First-principles data

According to HSE06, trigonal KOsAlH6 (space group P312) has a calculated smallest direct gap of 3.640 eV.

At the CAM-B3LYP level, tetragonal Rb2TaSBr5 (space group I4mm) (using the Cs2TaSBr5 cell parameters) shows a calculated smallest direct gap of 5.908 eV.

According to PBEsol, tetragonal CdSiP2 (space group P-4m2) has a calculated smallest direct gap of 0.469 eV. In the lab, CdSiP2 (chalcopyrite, I-42d) shows a smallest direct gap of 2.75 eV (300 K, electroreflectance).

According to GW (G0W0 from r²SCAN), rhombohedral CdPbO3 (space group R-3) (using the CdSnO3 cell parameters) has a calculated smallest direct gap of 1.180 eV.

According to r²SCAN, cubic Ag15P4S16Cl3 (space group I-43d) (-3% isotropic strain within the (110) plane) (remark: doubtful: the cells may differ in a second way, such as a distortion that only some of them made, so their differences needn't come from the stated change) has a calculated smallest direct gap of 1.759 eV.

At the GLLB-SC level, orthorhombic SeO2Cl2 (space group Fdd2) (pressurized to 2 GPa) shows a calculated smallest direct gap of 4.435 eV.

According to HSE06+D3(BJ), triclinic C34H26 (space group P-1) has a calculated smallest direct gap of 2.635 eV.

According to B1WC, orthorhombic Ga2AlN2P (space group Imm2) has a calculated smallest direct gap of 1.272 eV and a median energy of the optical transitions of 7.013 eV.

According to r²SCAN+rVV10, tetragonal HfZrSiO6 (space group I4mm) has a calculated smallest direct gap of 1.766 eV.

At the N12-SX level, tetragonal TlPbBr3 (space group I4/mcm) shows a calculated smallest direct gap of 2.704 eV.

According to MVS, NaBa2Fe2N3 (space group C2/c) has a calculated smallest direct gap of 0.893 eV.

At the SCAN0 level, trigonal SrPbMgH6 (space group P3m1) shows a calculated smallest direct gap of 3.950 eV and a median energy of the optical transitions of 6.250 eV.